DFT results

amorphous HfO$_2$ with 6.7 OH per 100 Å² of surface, pentakis(dimethylamido)tantalum adsorbed, supercell area of 1.19 nm² by ωB97M-V//r²SCAN+rVV10 (remark: not checked against measurements; a lower, reacted state exists; one patch of a glass that a learned potential made) → adsorption energy of the intact molecule, negative when bound -1.35 eV